Calculated properties

crystal	system	method	remark	mean Cl-C ICOHP (added Cl bonded to 1 C) [eV]	mean Cl-C bond order ICOBI (added Cl bonded to 1 C)
4H-SiC(000-1) with each top C singly capped by H, 3.1 H per nm² of which are replaced by Cl	surface area of 0.98 nm² per cell	r²SCAN+rVV10	from a provisional projection; on the hexagonally stacked one of this polytype's two terraces	-7.03	0.92